Compound; Theory; Remark; Result
gas-phase reaction Ti(iBu)(OMe)3 → Ti(OMe)3 + iBu; a collision-limit estimate on ωB97M(2)//PBE0-D3(BJ); not checked against measurements; "upper bound on log10(k∞/s⁻¹) at 200 °C -4.6; upper bound on log10(k∞/s⁻¹) at 300 °C -0.1; upper bound on log10(k∞/s⁻¹) at 400 °C 3.0"
gas-phase reaction InMe2(OtBu) → InMe(OtBu) + Me; a collision-limit estimate on ωB97M-V//PBE0-D3(BJ); not checked against measurements; upper bound on log10(k∞/s⁻¹) at 400 °C -2.0
the gas-phase reaction ZnCpMe → ZnCp + Me; a collision-limit estimate on r²SCAN-D4//PBE0-D3(BJ); not checked against measurements; "upper bound on log10(k∞/s⁻¹) at 200 °C -13.4; upper bound on log10(k∞/s⁻¹) at 300 °C -7.9; upper bound on log10(k∞/s⁻¹) at 400 °C -4.0"
gas-phase reaction Ba(OMe)2 → Ba(OMe) + OMe; a collision-limit estimate on ωB97M-V//PBE0-D3(BJ); not checked against measurements; "upper bound on log10(k∞/s⁻¹) at 200 °C -26.1; upper bound on log10(k∞/s⁻¹) at 300 °C -18.6; upper bound on log10(k∞/s⁻¹) at 400 °C -13.3"